Compound & Symmetry & System & Functional & Theoretical E$_{g}$ (direct) [eV] \\
\hline
Na$_{3}$BiS$_{4}$ & I$\bar{4}$2m, No. 121 & with the lattice vectors of Ag$_{3}$BiS$_{4}$ & r2SCAN meta-GGA & 1.777 \\